DFT results

Compound	System	Method	Remark	Result
N2O adsorbed on silicon (100)-(2×1) terminated with one F per dimer atom	molecular adsorption, coverage 0.85 nm⁻²	RPBE-D3//r²SCAN+rVV10	not checked against measurements; at best metastable, as a reacted form is lower in r2SCAN+rVV10	adsorption energy, defined as E(adsorbate/surface) − E(surface) − E(free adsorbate) -0.23 eV
B2H6 on Si-CH3-terminated α-cristobalite SiO2(101) (4.9 Si-CH3 per nm²)	molecular adsorption, coverage 0.61 nm⁻²	rev-vdW-DF2//r²SCAN+rVV10	not checked against measurements	adsorption energy, defined as E(adsorbate/surface) − E(surface) − E(free adsorbate) -0.21 eV
Ti(OtBu)4 adsorbed on hydroxylated α-Al2O3(0001), with 15.3 bridging OH per nm²	molecular adsorption, coverage 0.73 nm⁻²	HSE06-D3//r²SCAN+rVV10	not checked against measurements	adsorption energy, defined as E(adsorbate/surface) − E(surface) − E(free adsorbate) -1.25 eV
Hf(NEtMe)4 adsorbed on Si0.5Ge0.5(100)-(2×1), with one Cl on each dimer atom	molecular adsorption, coverage 0.41 nm⁻²	r²SCAN+rVV10	not checked against measurements; the gap nearly closes, so it's sensitive to the cell and method; one random arrangement of the alloy	adsorption energy, defined as E(adsorbate/surface) − E(surface) − E(free adsorbate) -0.67 eV
adsorbed CO on a bare monoclinic HfO2 (-111) surface	molecular adsorption, coverage 0.76 nm⁻²	RPBE-D3//r²SCAN+rVV10	-	adsorption energy, defined as E(adsorbate/surface) − E(surface) − E(free adsorbate) -0.43 eV
AsH3 adsorbed on bare C54-TiSi2(001)	coverage 0.64 per nm², intact	r²SCAN+rVV10	not checked against measurements; the thin slab distorts; the surface is metastable, as it has a lower form; at best metastable, as a reacted form is lower in r2SCAN+rVV10	adsorption energy, defined as E(adsorbate/surface) − E(surface) − E(free adsorbate) -0.96 eV
SiH2I2 adsorbed on Si-terminated CoSi2(111) with 16.1 × 10¹⁴ atoms/cm² of predeposited Si	surface cell area 1.12 nm²	RPBE//rev-vdW-DF2	the same calculation in rev-vdW-DF2 missed its lab check on clean surfaces	energy of adsorption (negative = exothermic) 0.24 eV; weakening of adsorption relative to the clean surface (positive if weaker) 0.01 eV
AlHF2 adsorbed on Ru(0001)	-	rev-vdW-DF2	this method missed its lab check	energy of adsorption (negative = exothermic) -2.41 eV; formation energy w.r.t. Al(s) + HF(g) + H2(g) -4.62 eV
Pt(MeCp)Me3 adsorbed on bare Cu(111)	molecular adsorption, coverage 1.14 nm⁻²	rev-vdW-DF2	the same calculation in r2SCAN+rVV10 missed its lab check	adsorption energy, defined as E(adsorbate/surface) − E(surface) − E(free adsorbate) -0.71 eV
NF3 on the clean rutile TiO2(110) surface	molecular adsorption, coverage 0.87 nm⁻²	RPBE-D3//r²SCAN+rVV10	not checked against measurements; depends on the slab's thickness	adsorption energy, defined as E(adsorbate/surface) − E(surface) − E(free adsorbate) -0.19 eV
adsorbed NH3 on β-Si3N4(0001) with surface Si–H and NH densities of 6.0 and 6.0 nm⁻²	molecular adsorption, coverage 0.67 nm⁻²	r²SCAN+rVV10	not checked against measurements	adsorption energy, defined as E(adsorbate/surface) − E(surface) − E(free adsorbate) -0.35 eV
RuCp2 adsorbed on bare Mo(110)	coverage 0.89 per nm², intact	RPA@PBEsol//r²SCAN+rVV10	not checked against measurements; partly dissociated, with a bond stretched by over 18%	adsorption energy, defined as E(adsorbate/surface) − E(surface) − E(free adsorbate) -3.02 eV
TiCl4 on free-standing monolayer MoS2 with 1/16 of the top-layer S atoms removed	molecular adsorption, coverage 0.72 nm⁻²	RPA+rSE@PBEsol//r²SCAN+rVV10	not checked against measurements	adsorption energy, defined as E(adsorbate/surface) − E(surface) − E(free adsorbate) -0.50 eV
Ir(111) with adsorbed MoCl5 and no other surface species or termination layer	molecular adsorption, coverage 0.98 nm⁻²	r²SCAN+rVV10	this method missed its lab check	adsorption energy, defined as E(adsorbate/surface) − E(surface) − E(free adsorbate) -4.15 eV
CH4 on clean Ge(100)-p(2×2) with buckled dimers	molecular adsorption, coverage 0.78 nm⁻²	HSE06-D3//r²SCAN+rVV10	the same calculation in r2SCAN+rVV10 missed its lab check	adsorption energy, defined as E(adsorbate/surface) − E(surface) − E(free adsorbate) -0.23 eV
HCl adsorbed on bare zinc-blende ZnS(110)	molecular adsorption, coverage 0.82 nm⁻²	rev-vdW-DF2//r²SCAN+rVV10	the same calculation in r2SCAN+rVV10 missed its lab check	adsorption energy, defined as E(adsorbate/surface) − E(surface) − E(free adsorbate) -0.51 eV